a-Hf27.6La4.4Si2O65.9 | r2SCAN (remark: a learned potential made the glass) | static dielectric constant: 18.259
amorphous Sb34Ge12Se54 | r2SCAN+rVV10 (remark: a learned potential made the glass) | electronic dielectric constant: 10.9 | static dielectric constant: 26.8
a-La34Al6O60 | r2SCAN+rVV10 (remark: a learned potential made the glass) | density: 5.85 g/cm³
a-In29Sn6.5Hf2.7O61.8 | r2SCAN+rVV10 (remark: a learned potential made the glass) | harmonic heat capacity (100 K): 0.159 J/(g K) | harmonic heat capacity (150 K): 0.230 J/(g K) | harmonic heat capacity (200 K): 0.284 J/(g K) | harmonic heat capacity (250 K): 0.324 J/(g K) | harmonic heat capacity (300 K): 0.352 J/(g K) | harmonic heat capacity (400 K): 0.387 J/(g K)
a-SiN0.299 (2.402 g/cm3) | r2SCAN+rVV10 (remark: a learned potential made the glass) | harmonic heat capacity (500 K): 0.874 J/(g K) | harmonic heat capacity (600 K): 0.909 J/(g K)
a-Ti4.3Te29O66.7 | r2SCAN+rVV10 (remark: a learned potential made the glass) | Cahill-Pohl minimum thermal conductivity at 300 K: 0.61 W/(m K) | Cahill-Pohl minimum thermal conductivity at high temperature: 0.64 W/(m K) | longitudinal speed of sound: 3.31 km/s | transverse speed of sound: 1.87 km/s
amorphous Nb51Ti49 oxide | r2SCAN+rVV10 (remark: a learned potential made the glass; this method failed its lab check; its conductivities tend to be low) | Allen-Feldman thermal conductivity at 300 K: 0.961 W/(m K) | thermal diffusivity at 300 K: 0.406 mm²/s
amorphous Hf53La26Al14Lu7 oxide | r2SCAN with HSE06's shift (remark: a learned potential made the glass) | calculated Tauc gap: 5.599 eV | refractive index at 633 nm: 2.016
a-Si28.2Al6.2O65.6 | r2SCAN+rVV10 (remark: a learned potential made the glass) | electronic dielectric constant: 2.19 | static dielectric constant: 4.15
a-BN:H (37 at.% B, 32 at.% N and 31 at.% H, 2.405 g/cm3) | r2SCAN+rVV10 (remark: a learned potential made the glass; the glass is under strong stress) | mean Born charge (B): 1.66 e | mean Born charge (H): -0.03 e | mean Born charge (N): -1.97 e
amorphous Zn46In26Sn15Ga13 oxide | r2SCAN+rVV10 (remark: a learned potential made the glass) | Cahill-Pohl minimum thermal conductivity at 300 K: 0.96 W/(m K) | Cahill-Pohl minimum thermal conductivity at high temperature: 1.1 W/(m K) | longitudinal speed of sound: 5.19 km/s | transverse speed of sound: 2.61 km/s
amorphous In79Zn21 oxide | r2SCAN+rVV10 (remark: a learned potential made the glass; this method failed its lab check; its conductivities tend to be low) | Allen-Feldman thermal conductivity (100 K): 0.468 W/(m K) | Allen-Feldman thermal conductivity (150 K): 0.615 W/(m K) | Allen-Feldman thermal conductivity (200 K): 0.716 W/(m K) | Allen-Feldman thermal conductivity (250 K): 0.784 W/(m K) | Allen-Feldman thermal conductivity (400 K): 0.883 W/(m K) | Allen-Feldman thermal conductivity (500 K): 0.912 W/(m K)